DFT-r2SCAN gives orthorhombic Rb2PdCl3I in Amm2, no. 38 a volume of 35.1 A^3/atom.

DFT-PBEsol gives cubic Ba2LaFeO6 in Fm-3m, no. 225 (remark: not the ground state) a largest local spin magnetic moment μ_spin of 2.320 μ_B.

DFT-PBEsol gives tetragonal ScZn2Ga2 in I4/mmm, no. 139 an E_f of -0.35 eV atom⁻¹.

HSE03 predicts that the (100) surface of Sc4Ru3Co in I4/mmm (11.1 Å film) has a computed energy gap of 0.00 eV.

DFT-r2SCAN predicts that trigonal Cd5HgTe6 in P31m, no. 157 has a crystal density of 5.985 g/cc, an avg. NN distance r_NN of 2.840 Å, an a-axis length of 8.025 Å, a cell length c of 7.603 Å, an average bond length from Hg to its 4 closest atoms of 2.849 Å and an average bond length from Cd to its 4 closest atoms of 2.840 Å.

r2SCAN+SOC gives the B11 TiAu(100) surface in P4/nmm, no. 129 (5.0 Å slab) a specific surface energy of 2.08 J/m^2.

r2SCAN+SOC gives the monoclinic Ag2CuIn4(110) surface in C2/m, no. 12 (8.1 Å slab) a mean density of states in a window of roughly ±0.2 eV centred on E_F of 0.468 states/eV per atom.

SevenNet-0 (machine-learned potential) gives cubic ScRhCuAl in F-43m, no. 216 an E_f of -0.76 eV atom⁻¹.

DFT-r2SCAN predicts that tetragonal FePdP in P4/nmm, no. 129 has a mean density of states in a window of roughly ±0.4 eV centred on E_F of 0.865 states/eV per atom.

DFT-r2SCAN predicts that the (11-20) surface of AgInSe2 in R-3m (3.9 Å film) has an EA of 3.46 eV.

DFT-r2SCAN predicts that the hexagonal FeCoPt(11-20) surface in P-6m2, no. 187 (4.1 Å slab) has a total magnetic moment per atom of 1.84 μB per atom.

DFT-HSE06 predicts that the (010) surface of TlFeBr3 in Pnma (7.6 Å film) has an EA of 3.22 eV.

DFT-r2SCAN predicts that the (010) surface of GaAl4P4As in Cm (3.9 Å film) has an EA of 3.64 eV.

DFT-PBEsol predicts that a neutral Mg-on-vanadium antisite in tetragonal MgVRu2 in P4/mmm, no. 123 (32-atom simulation cell) has a mean density of states in a window of roughly ±0.4 eV centred on E_F of 0.804 states/eV per atom.

vdW-DF2 predicts that the neutral S vacancy (next to 2 As) in a sheet of AsS2 (30-atom simulation cell) (remark: doubtful) has an EA of 4.12 eV.

rVV10 gives Sc substituting for W (site 1 of 2) in NbW2MoTe8 in P3m1 (1 in 6) a mean density of states in a window of roughly ±0.4 eV centred on E_F of 0.486 states/eV per atom.

DFT-PBEsol predicts that the neutral F interstitial in rhombohedral Li3TaSSe3 in R3m, no. 160 (32-atom simulation cell) (remark: doubtful: the moment doesn't fit the electron count, so bands are partly filled on this k-mesh) has a M_tot per cell of 0.750 μ_B and a largest local spin magnetic moment μ_spin of 0.153 μ_B.

DFT-r2SCAN gives triclinic Ga2TeS5 in P1, no. 1 a Voigt–Reuss–Hill shear modulus of 11.11 GPa, a Young's modulus E in the Hill approximation of 28.48 GPa, a Hill-averaged Poisson ratio of 0.282 and a polycrystalline longitudinal sound velocity of 3.297 km/s.

DFT-PBEsol gives monoclinic TiPt4Ni3Si8 in Pm, no. 6 a mean density of states in a window of roughly ±0.4 eV centred on E_F of 0.416 states/eV per atom.

DFT-HSE06 gives rhombohedral CsRb2Ag3As2 in R-3m, no. 166 a stiffness matrix element C44 of 11.71 GPa, a Hill-averaged Poisson ratio of 0.302, a polycrystalline longitudinal sound velocity of 2.578 km/s, a S-wave velocity of the polycrystalline material of 1.372 km/s and a Θ_D (elastic) of 143.9 K.

rVV10 gives CrGe2F6 in P-1 an electron effective mass m* of 1.08 m₀.

DFT-PBEsol gives tetragonal SrCaS2 in I4_1/amd, no. 141 a direction-averaged hole mass m_h (harmonic mean) of 0.484 m₀, a Voigt–Reuss–Hill shear modulus of 37.42 GPa, a Young's modulus E in the Hill approximation of 92.10 GPa, a stiffness matrix element C11 of 128.8 GPa, a stiffness matrix element C12 of 19.88 GPa and a stiffness matrix element C13 of 20.87 GPa.

PET-OMAD-S+D3(BJ) (machine-learned potential) predicts that monoclinic Rb2ScSbTe4 in P2/m, no. 10 has an E_f of -0.87 eV atom⁻¹.

DFT-r2SCAN gives cubic Mg3CdSe4 in P-43m, no. 215 an electron effective mass m* of 0.19 m₀.